Simulation summary

Br5Cs2Mo (P4/mmm, #123) by DFT-PBEsol (remark: not the ground state) => DOS near EF (about ±0.2 eV) 0.378 states/eV per atom, spin polarization near the Fermi level 100 %, polycrystalline shear modulus in the Voigt-Reuss-Hill approximation 6.98 GPa, isotropic Young's modulus in the Voigt–Reuss–Hill (VRH) scheme 17.56 GPa, elastic stiffness c11 19.09 GPa, elastic stiffness c12 2.18 GPa
CsKBr2 (Fm-3m) by DFT-r2SCAN => static dielectric constant 9.4